DFT results

Formula, Space group, Method, Result
K2MgUTe4, P2/m, r²SCAN+rVV10, calculated Eg 0.00 eV
Fe14RhIr, "P4/mmm, #123", DFT-r2SCAN, average volume per atom 12.2 Å³/atom
Na4SnSe4, "P-421c, #114", r²SCAN+rVV10, valence-band separation Ev1 − Ev2 0.00 eV
K2C2, "I41/acd, #142", DFT-r2SCAN, formation energy 0.14 eV per atom
Ni2Rh3O8, "C2/m, #12", r²SCAN+U, total magnetic moment per atom 0.00 μB per atom
Ba2LaUO6, "R-3, #148", r²SCAN+U, U–O nearest-neighbor distance 2.16 angstrom; La–O nearest-neighbor distance 2.40 angstrom; Ba–O nearest-neighbor distance 2.67 angstrom
Er2Fe17C3, "R-3m, #166", DFT-r2SCAN, average Bader volume per Er atom 14.6 Å^3; average Bader volume per Fe atom 12.4 Å^3; average Bader volume per C atom 10.6 Å^3
YAl6, "P4/nbm, #125", DFT-r2SCAN, average volume per atom 19.3 Å³/atom